Calculated properties

Task: estimate the PET-OMAD-S+D3(BJ) (machine-learned potential) result for Na2SiMoN4 (I-4) (+1.5% biaxial strain in the (001) plane).
Answer: volume 13.3 Å³/atom

Q: What does rev-vdW-DF2 give for WMo3S4Se2Te2 (P3m1) (P3m1 order with 4% unlike pairs)?
A: The volume is 20.3 Å³/atom.